Computed values

Mg2Pb2Se2SnTe3 [Imm2] by hybrid DFT (HSE06) (remark: doubtful: the cell and its end members may not have kept one structure) => energy of mixing ΔE_mix (reference states: Pb3Mg2Se2Te3 and Sn3Mg2Se2Te3, both in space group Immm) 1.236 meV atom⁻¹